We ran rev-vdW-DF2 on Cl overlayer of adatoms on Si-terminated NiSi2(111) (1.15 nm² cell) (remark: not checked against measurements; the surface itself rearranges) and found that its E_form per adsorbate (mean, 8.7 nm⁻², Cl2(g) reference) is -1.87 eV, its E_form per adsorbate (mean, 9.5 nm⁻², Cl2(g) reference) is -1.78 eV and its E_form per adsorbate (mean, 11.3 nm⁻², Cl2(g) reference) is -1.64 eV.
We ran optB88-vdW//rev-vdW-DF2 on an adlayer of TiCp on Si-terminated C54-TiSi2(111) (1.36 nm² cell) (remark: not checked against measurements; lies above a mixture of thinner and denser layers in rev-vdW-DF2) and found that its adlayer formation energy per adsorbate at 3.7/nm², with bulk Ti, gaseous CH4 and gaseous H2 as reference states is 3.75 eV.
We ran rev-vdW-DF2 on an adlayer of ScCp on Al/Sc-terminated Al3Sc(111) (2.03 nm² cell) (remark: not checked against measurements) and found that its adlayer formation energy per adsorbate at 0.5/nm², with bulk Sc, gaseous CH4 and gaseous H2 as reference states is 3.56 eV, its adlayer formation energy per adsorbate at 1.0/nm², with bulk Sc, gaseous CH4 and gaseous H2 as reference states is 3.53 eV, its adlayer formation energy per adsorbate at 1.5/nm², with bulk Sc, gaseous CH4 and gaseous H2 as reference states is 3.53 eV, its adlayer formation energy per adsorbate at 2.0/nm², with bulk Sc, gaseous CH4 and gaseous H2 as reference states is 3.54 eV, its adlayer formation energy per adsorbate at 2.5/nm², with bulk Sc, gaseous CH4 and gaseous H2 as reference states is 3.55 eV and its adlayer formation energy per adsorbate at 3.0/nm², with bulk Sc, gaseous CH4 and gaseous H2 as reference states is 3.57 eV.
We ran rev-vdW-DF2 on an adsorbed NH2 layer on Sc/Si-terminated ScSi(010) (lattice constants c < a < b) (1.16 nm² cell) (remark: not checked against measurements) and found that its adlayer formation energy per adsorbate at 0.9/nm², with gaseous NH3 and H2 as reference states is -1.39 eV, its adlayer formation energy per adsorbate at 3.4/nm², with gaseous NH3 and H2 as reference states is -1.39 eV, its adlayer formation energy per adsorbate at 5.2/nm², with gaseous NH3 and H2 as reference states is -1.23 eV and its adlayer formation energy per adsorbate at 6.9/nm², with gaseous NH3 and H2 as reference states is -1.13 eV.
When an adlayer of Al(CH3) on Al/Ni-terminated NiAl(110) (0.94 nm² cell) is calculated with r2SCAN+rVV10//rev-vdW-DF2 (remark: not checked against measurements), the adlayer formation energy per adsorbate at 7.5/nm², with bulk Al, gaseous CH4 and gaseous H2 as reference states is -0.40 eV, the adlayer formation energy per adsorbate at 8.5/nm², with bulk Al, gaseous CH4 and gaseous H2 as reference states is -0.34 eV and the adlayer formation energy per adsorbate at 9.6/nm², with bulk Al, gaseous CH4 and gaseous H2 as reference states is -0.10 eV.
We ran RPBE//rev-vdW-DF2 on SiF/PtSi(011), Si-terminated (axes b < a < c) (1.58 nm² cell) (remark: not checked against measurements; lies above a mixture of thinner and denser layers in rev-vdW-DF2) and found that its average formation energy per adsorbate at a coverage of 5.1 nm⁻², relative to gas-phase HF, SiH4 and H2 is -1.05 eV.
We ran r2SCAN+rVV10//rev-vdW-DF2 on Si-terminated Mo3Si(110) with an adlayer of SiH (1.35 nm² cell) (remark: not checked against measurements; at best metastable in rev-vdW-DF2) and found that its adlayer formation energy per adsorbate at 14.8/nm², with gaseous SiH4 and H2 as reference states is -0.11 eV.
We ran optB88-vdW//rev-vdW-DF2 on a layer of adsorbed (CH3)3CN on Si-terminated hexagonal MoSi2(10-11) (1.78 nm² cell) (remark: not checked against measurements; the surface itself rearranges; may be far too high, as forms that rebuild the surface were set aside) and found that its average formation energy per adsorbate at a coverage of 4.5 nm⁻², relative to gas-phase CH4, NH3 and H2 is 2.59 eV.
When an adlayer of CN on Ni-terminated δ-Ni2Si(100) (axes b < a < c) (1.05 nm² cell) is calculated with rev-vdW-DF2 (remark: not checked against measurements), the average formation energy per adsorbate at a coverage of 6.7 nm⁻², relative to gas-phase CH4, NH3 and H2 is 2.60 eV and the average formation energy per adsorbate at a coverage of 7.6 nm⁻², relative to gas-phase CH4, NH3 and H2 is 2.63 eV.
When Nb overlayer of adatoms on Si-terminated NbSi2(10-12) (1.53 nm² cell) is calculated with optB88-vdW//rev-vdW-DF2 (remark: not checked against measurements; the surface itself rearranges; at best metastable in rev-vdW-DF2; lies above a mixture of thinner and denser layers in rev-vdW-DF2; may be far too high, as forms that rebuild the surface were set aside), the average formation energy per adsorbed species at 11.7 per square nanometre, referred to solid niobium is 0.33 eV.
We ran r2SCAN+rVV10//rev-vdW-DF2 on an adlayer of dmap on Cu(111) (0.9 nm² cell, dmap: 1-dimethylamino-2-propoxide) (remark: not checked against measurements; the surface itself rearranges; at best metastable in rev-vdW-DF2; a forced packing, past saturation) and found that its mean energy of formation per adspecies at a surface density of 5.5 nm⁻², relative to CH4, H2O, NH3 and H2 gases is 5.64 eV.
We ran r2SCAN+rVV10//rev-vdW-DF2 on Ni/Si-terminated NiSi(111) with an adlayer of Cl atoms (1.16 nm² cell) (remark: not checked against measurements; the surface itself rearranges) and found that its E_form per adsorbate (mean, 11.2 nm⁻², Cl2(g) reference) is -1.71 eV.
When CH3O-covered Co/Si-terminated CoSi(100) (1.17 nm² cell) is calculated with r2SCAN+rVV10//rev-vdW-DF2 (remark: not checked against measurements; the surface itself rearranges; at best metastable in rev-vdW-DF2; the energy of spin polarization is rev-vdW-DF2's; the slab's lower magnetic state isn't used), the average formation energy per adsorbate at a coverage of 8.5 nm⁻², relative to gas-phase CH4, H2O and H2 is 0.48 eV, the average formation energy per adsorbate at a coverage of 10.2 nm⁻², relative to gas-phase CH4, H2O and H2 is 0.72 eV and the average formation energy per adsorbate at a coverage of 11.1 nm⁻², relative to gas-phase CH4, H2O and H2 is 0.88 eV.
When C adlayer on the Ir(211) surface (1.09 nm² cell) is calculated with optB88-vdW//rev-vdW-DF2 (remark: lies above a mixture of thinner and denser layers in rev-vdW-DF2), the adlayer formation energy per adsorbate at 6.4/nm², with gaseous CH4 and H2 as reference states is 1.80 eV.
We ran rev-vdW-DF2 on a β-Mo2N(001) slab with a layer of F adatoms on its Mo/N-terminated surface (1.08 nm² cell) (remark: not checked against measurements) and found that its E_form per adsorbate (mean, 0.9 nm⁻², F2(g) reference) is -4.15 eV, its E_form per adsorbate (mean, 3.7 nm⁻², F2(g) reference) is -4.13 eV, its E_form per adsorbate (mean, 5.6 nm⁻², F2(g) reference) is -4.11 eV, its E_form per adsorbate (mean, 9.3 nm⁻², F2(g) reference) is -3.92 eV, its E_form per adsorbate (mean, 11.1 nm⁻², F2(g) reference) is -3.89 eV and its E_form per adsorbate (mean, 13.0 nm⁻², F2(g) reference) is -3.66 eV.
When an adlayer of NH on Si-terminated IrSi(011) (axes b < a < c) (1.57 nm² cell) is calculated with r2SCAN+rVV10//rev-vdW-DF2 (remark: not checked against measurements; lies above a mixture of thinner and denser layers in rev-vdW-DF2), the adlayer formation energy per adsorbate at 2.5/nm², with gaseous NH3 and H2 as reference states is 0.35 eV, the adlayer formation energy per adsorbate at 5.1/nm², with gaseous NH3 and H2 as reference states is 0.31 eV and the adlayer formation energy per adsorbate at 7.6/nm², with gaseous NH3 and H2 as reference states is 0.27 eV.
We ran RPBE//rev-vdW-DF2 on an adlayer of PtCp on Pt(111) (1.29 nm² cell) (remark: not checked against measurements; lies above a mixture of thinner and denser layers in rev-vdW-DF2) and found that its adlayer formation energy per adsorbate at 1.6/nm², with bulk Pt, gaseous CH4 and gaseous H2 as reference states is 6.34 eV, its adlayer formation energy per adsorbate at 2.3/nm², with bulk Pt, gaseous CH4 and gaseous H2 as reference states is 7.00 eV and its adlayer formation energy per adsorbate at 3.9/nm², with bulk Pt, gaseous CH4 and gaseous H2 as reference states is 7.38 eV.
When Si-terminated CoSi2(111) with an adlayer of CH3O (1.12 nm² cell) is calculated with r2SCAN+rVV10//rev-vdW-DF2 (remark: not checked against measurements; the surface itself rearranges; may be far too high, as forms that rebuild the surface were set aside), the average formation energy per adsorbate at a coverage of 11.7 nm⁻², relative to gas-phase CH4, H2O and H2 is 0.66 eV and the average formation energy per adsorbate at a coverage of 12.6 nm⁻², relative to gas-phase CH4, H2O and H2 is 0.89 eV.
When an adlayer of atomic N on Al/Co-terminated CoAl(110) (0.91 nm² cell) is calculated with RPBE//rev-vdW-DF2 (remark: not checked against measurements; the program warned about an electronic state), the E_form per adsorbate (mean, 4.4 nm⁻², N2(g) reference) is -0.01 eV and the E_form per adsorbate (mean, 6.6 nm⁻², N2(g) reference) is 0.10 eV.
We ran optB88-vdW//rev-vdW-DF2 on SiF adsorbed on Ru/Si-terminated CsCl-type RuSi(110) (0.97 nm² cell) (remark: not checked against measurements) and found that its average formation energy per adsorbate at a coverage of 1.0 nm⁻², relative to gas-phase HF, SiH4 and H2 is -1.73 eV, its average formation energy per adsorbate at a coverage of 4.1 nm⁻², relative to gas-phase HF, SiH4 and H2 is -1.71 eV and its average formation energy per adsorbate at a coverage of 8.2 nm⁻², relative to gas-phase HF, SiH4 and H2 is -1.63 eV.
We ran r2SCAN+rVV10//rev-vdW-DF2 on Si-terminated TaSi2(10-12) with an adlayer of (CH3)3CN (2.04 nm² cell) (remark: not checked against measurements; the surface itself rearranges; a forced packing, past saturation) and found that its average formation energy per adsorbate at a coverage of 4.4 nm⁻², relative to gas-phase CH4, NH3 and H2 is 3.02 eV.
We ran optB88-vdW//rev-vdW-DF2 on an adlayer of Cp on Mo(321) (1.11 nm² cell) (remark: not checked against measurements; a forced packing, past saturation) and found that its adlayer formation energy per adsorbate at 4.5/nm², with gaseous CH4 and H2 as reference states is 4.51 eV and its adlayer formation energy per adsorbate at 5.4/nm², with gaseous CH4 and H2 as reference states is 5.03 eV.
We ran optB88-vdW//rev-vdW-DF2 on CHC(ads) on tetragonal WSi2(112), Si termination (1.24 nm² cell) (remark: not checked against measurements; the surface itself rearranges; a forced packing, past saturation) and found that its adlayer formation energy per adsorbate at 13.7/nm², with gaseous CH4 and H2 as reference states is 3.79 eV and its adlayer formation energy per adsorbate at 14.5/nm², with gaseous CH4 and H2 as reference states is 4.02 eV.
We ran RPBE//rev-vdW-DF2 on SiCl/Rh(111) (1.01 nm² cell) (remark: at best metastable in rev-vdW-DF2; may be far too high, as forms that rebuild the surface were set aside) and found that its average formation energy per adsorbate at a coverage of 10.9 nm⁻², relative to gas-phase SiH4, HCl and H2 is -1.28 eV.
When an adlayer of C2H5 on Al-terminated θ-CuAl2(001) (1.46 nm² cell) is calculated with optB88-vdW//rev-vdW-DF2 (remark: not checked against measurements; the surface itself rearranges), the adlayer formation energy per adsorbate at 10.3/nm², with gaseous CH4 and H2 as reference states is 1.75 eV.
We ran RPBE//rev-vdW-DF2 on an adlayer of Cp on Si-terminated MnP-type RhSi(011) (axes b < a < c) (1.58 nm² cell) (remark: not checked against measurements) and found that its adlayer formation energy per adsorbate at 5.1/nm², with gaseous CH4 and H2 as reference states is 7.22 eV.
When an adlayer of CH3O on Si-terminated TiSi(210) (axes b < c < a) (0.97 nm² cell) is calculated with r2SCAN+rVV10//rev-vdW-DF2 (remark: not checked against measurements; the surface itself rearranges; at best metastable in rev-vdW-DF2), the average formation energy per adsorbate at a coverage of 12.3 nm⁻², relative to gas-phase CH4, H2O and H2 is 0.68 eV.
When Si-terminated Mo5Si3(110) with an adlayer of CH (1.01 nm² cell) is calculated with rev-vdW-DF2 (remark: not checked against measurements; at best metastable in rev-vdW-DF2), the adlayer formation energy per adsorbate at 9.9/nm², with gaseous CH4 and H2 as reference states is 1.37 eV and the adlayer formation energy per adsorbate at 11.9/nm², with gaseous CH4 and H2 as reference states is 1.58 eV.
We ran RPBE//rev-vdW-DF2 on an adlayer of atomic I on Al-terminated γ-TiAl(110) (1.37 nm² cell) (remark: not checked against measurements; may be far too high, as forms that rebuild the surface were set aside) and found that its E_form per adsorbate (mean, 8.8 nm⁻², I2(g) reference) is -0.68 eV.
We ran RPBE//rev-vdW-DF2 on H overlayer of adatoms on Al-terminated Al3Ta(110) (1.4 nm² cell) (remark: not checked against measurements; the surface itself rearranges) and found that its E_form per adsorbate (mean, 15.1 nm⁻², H2(g) reference) is -0.01 eV, its E_form per adsorbate (mean, 17.2 nm⁻², H2(g) reference) is 0.02 eV and its E_form per adsorbate (mean, 23.7 nm⁻², H2(g) reference) is 0.12 eV.
We ran optB88-vdW//rev-vdW-DF2 on CH/Co(0001) (0.85 nm² cell) (remark: not checked against measurements) and found that its adlayer formation energy per adsorbate at 18.8/nm², with gaseous CH4 and H2 as reference states is 1.47 eV.
We ran rev-vdW-DF2 on CN-covered Hf/N-terminated HfN(100) (1.03 nm² cell) (remark: not checked against measurements; the surface itself rearranges) and found that its average formation energy per adsorbate at a coverage of 7.8 nm⁻², relative to gas-phase CH4, NH3 and H2 is 1.91 eV.